{"formula": "ordered Cd0.25Zn0.75Te", "sg": "I-42m, No. 121", "xc": "rVV10", "remark": "doubtful: it includes the strain energy of another functional's geometry", "ΔEf [eV per atom]": -0.39}
{"formula": "Ta3TiC2Si2", "sg": "P3m1, No. 156", "xc": "RPA@r2SCAN", "ΔEf [eV per atom]": -0.64}
{"formula": "AuAg2In2", "sg": "I4mm, No. 107", "xc": "DFT-LDA", "remark": "doubtful: it includes the strain energy of another functional's geometry", "ΔEf [eV per atom]": -0.03}
{"formula": "TiBi2ScO6", "sg": "R3, No. 146", "xc": "optPBE-vdW", "ΔEf [eV per atom]": -2.40}
{"formula": "hexagonal NiSe", "measured": "NiSe (phase not stated): formation enthalpy = -74.9 kJ/mol (298 K)", "xc": "SOGGA", "ΔEf [eV per atom]": -0.31}
{"formula": "Zr3NO", "sg": "R-3, No. 148", "xc": "r2SCAN meta-GGA", "ΔEf [eV per atom]": -2.00}
{"formula": "AlPd3", "sg": "Pm-3m, No. 221", "xc": "LAK", "ΔEf [eV per atom]": -0.49}
{"formula": "CaMoF6", "sg": "Fm-3m, No. 225", "xc": "vdW-DF-C09", "ΔEf [eV per atom]": -3.11}
{"formula": "CaK2Se2", "sg": "P-3m1, No. 164", "xc": "PBEsol+D3(BJ)", "remark": "doubtful: it includes the strain energy of another functional's geometry", "ΔEf [eV per atom]": -1.48}
{"formula": "Cs3ClBr2", "sg": "P-3m1, No. 164", "xc": "DFT-LDA", "ΔEf [eV per atom]": -2.28}
{"formula": "Au4Sn2BiSb", "sg": "I-4m2, No. 119", "xc": "AM05", "remark": "doubtful: it includes the strain energy of another functional's geometry", "ΔEf [eV per atom]": -0.07}
{"formula": "B5N3As2", "sg": "Cm", "xc": "RPA@r2SCAN", "ΔEf [eV per atom]": -0.23}
{"formula": "CdSiAs2", "sg": "Amm2, No. 38", "measured": "CdSiAs2 (I-42d): formation enthalpy = -74.5 kJ/mol", "xc": "DFT (PBEsol)", "ΔEf [eV per atom]": 0.04}
{"formula": "Co8Ag", "sg": "I4/mmm", "xc": "PET-OMat-S (machine-learned potential)", "ΔEf [eV per atom]": 0.22}
{"formula": "ScZrP2", "sg": "P4/mmm", "xc": "r2SCAN meta-GGA", "ΔEf [eV per atom]": -1.63}
{"formula": "Ba3Ni2O6", "sg": "I4/mmm, No. 139", "xc": "r2SCAN meta-GGA", "ΔEf [eV per atom]": -2.09}
{"formula": "ordered Ta0.25Nb0.75Pt2", "sg": "Immm, No. 71", "xc": "TM", "remark": "doubtful: it includes the strain energy of another functional's geometry", "ΔEf [eV per atom]": -0.66}
{"formula": "Fe2CoB2", "sg": "P4/mbm, No. 127", "xc": "DFT (PBEsol)", "ΔEf [eV per atom]": -0.34}
{"formula": "AgZrPd2", "sg": "P63/mmc, No. 194", "xc": "r2SCAN meta-GGA", "ΔEf [eV per atom]": -0.44}
{"formula": "PuO", "sg": "R-3m, No. 166", "xc": "DFT (PBEsol)", "ΔEf [eV per atom]": -2.76}
{"formula": "PbZn3SeTe3", "sg": "Amm2", "xc": "DFT (PBEsol)", "ΔEf [eV per atom]": -0.27}
{"formula": "Co6HfTiNbSi6", "sg": "Fmm2, No. 42", "xc": "r2SCAN+rVV10", "remark": "doubtful: it includes the strain energy of another functional's geometry", "ΔEf [eV per atom]": -0.60}
{"formula": "Y2VNiO6", "sg": "R-3, No. 148", "xc": "DFT (PBEsol)", "remark": "doubtful", "ΔEf [eV per atom]": -2.71}
{"formula": "Pb2ScBiSn2O9", "sg": "Cmmm, No. 65", "xc": "HSE06 hybrid DFT", "remark": "doubtful: it includes the strain energy of another functional's geometry", "ΔEf [eV per atom]": -1.65}
{"formula": "MnWP2", "sg": "P63/mmc, No. 194", "xc": "WC", "remark": "doubtful: it includes the strain energy of another functional's geometry", "ΔEf [eV per atom]": -0.56}
{"formula": "MnFe3Pd", "sg": "I4mm", "xc": "PET-OMat-S (machine-learned potential)", "ΔEf [eV per atom]": 0.03}
{"formula": "Pd2Ge", "sg": "P63/mmc, No. 194", "xc": "AM05", "ΔEf [eV per atom]": -0.45}
{"formula": "CoPt4Ge3", "sg": "I4/mmm, No. 139", "xc": "HSE06 hybrid DFT", "remark": "doubtful: it includes the strain energy of another functional's geometry", "ΔEf [eV per atom]": -0.30}
{"formula": "Nb3Ga4", "sg": "Immm, No. 71", "xc": "r2SCAN meta-GGA", "ΔEf [eV per atom]": -0.26}
{"formula": "CsNaBi3", "sg": "Fmmm, No. 69", "xc": "DFT-LDA", "remark": "doubtful: it includes the strain energy of another functional's geometry", "ΔEf [eV per atom]": -0.21}
{"formula": "Mn2Pt3Ni3", "sg": "Cm, No. 8", "xc": "r2SCAN meta-GGA", "remark": "not the ground state", "ΔEf [eV per atom]": -0.16}
{"formula": "PdFe2Te4", "sg": "C2/m, No. 12", "xc": "r2SCAN meta-GGA", "remark": "doubtful", "ΔEf [eV per atom]": -0.11}